Computed values

formula & space group & theory & result \\
\hline
Fe2Rh8Zn2Sn3Pb & I4/mmm & MACE-MPA-0 (machine-learned potential) & VRH shear modulus G 41.99 GPa; Hill Young's modulus E_H 116.3 GPa; maximum phonon frequency at Γ (simulation cell) 204.7 cm-1; E_mix (ref. FeRh4ZnPb2 and FeRh4ZnSn2, both P4/mmm) 4.822 meV atom⁻¹; Poisson's ratio (Hill) 0.385; aggregate compressional wave velocity V_P 4.546 km s⁻¹ \\
Pd4Ni & I4/m, #87 & SevenNet-l3i5 (machine-learned potential) & VRH shear modulus G 50.23 GPa; Hill Young's modulus E_H 137.8 GPa; C11 228.4 GPa; C12 142.5 GPa; C13 167.6 GPa; C33 203.7 GPa \\
FrLiZnPo2 & I-4m2, #119 & PET-MAD-S 1.6 (machine-learned potential) & VRH shear modulus G 14.30 GPa; Hill Young's modulus E_H 34.82 GPa; C11 46.77 GPa; C12 3.51 GPa; C13 12.53 GPa; C33 34.26 GPa \\
LaInSe2 & R-3m & PBEsol & VRH shear modulus G 19.70 GPa; Hill Young's modulus E_H 50.49 GPa; C11 63.77 GPa; C12 20.57 GPa; C13 29.13 GPa; C33 61.53 GPa \\